Computed values

rVV10 predicts that SbTe2 (C2/m) (remark: without LO-TO splitting) has a highest optical phonon frequency at Γ of 159 cm^-1. rev-vdW-DF2 gives PdCuAl₂ (P4/mmm) (remark: without LO-TO splitting) a highest optical phonon frequency at Γ of 301 cm^-1. r²SCAN gives Cu₂CdTiSTe₃ (Cm) (remark: without LO-TO splitting) a highest optical phonon frequency at Γ of 385 cm^-1. r²SCAN predicts that Zr2GeTiO8 (I-4) (remark: without LO-TO splitting) has a highest optical phonon frequency at Γ of 789 cm^-1. GGA-PBEsol predicts that MnAlF₅ (Immm) (+0.8% isotropic strain within the (100) plane) (remark: without LO-TO splitting) has a highest optical phonon frequency at Γ of 674 cm^-1. r²SCAN gives Mg₂Y₂LuIn (P-3m1) (remark: without LO-TO splitting) a highest optical phonon frequency at Γ of 242 cm^-1. EAM (force field) gives Zr₃CoAu₅Al₃ (Imm2) (remark: doubtful: it relaxed to a cell whose proportions differ from the given one's by over 8%; without LO-TO splitting) a highest optical phonon frequency at Γ of 217 cm^-1. GGA-PBEsol predicts that Cu2AlGaSe4 (I-4) (remark: without LO-TO splitting) has a highest optical phonon frequency at Γ of 342 cm^-1.